DFT results

We ran DFT-r2SCAN on TaN (P-6m2, no. 187) (WC-type structure, in biaxial tension in (11-20), equal strains in the plane, free along its normal) and found that its Ta-N bond length (most elongated bond) under a biaxial strain of 0% is 2.226 Å, its Ta-N bond length (most elongated bond) under a biaxial strain of 0.8% is 2.242 Å, its Ta-N bond length (most elongated bond) under a biaxial strain of 2% is 2.270 Å, its Ta-N bond length (most elongated bond) under a biaxial strain of 4% is 2.321 Å, its Ta-N bond length (most elongated bond) under a biaxial strain of 6% is 2.378 Å and its Ta-N bond length (most elongated bond) under a biaxial strain of 8% is 2.449 Å.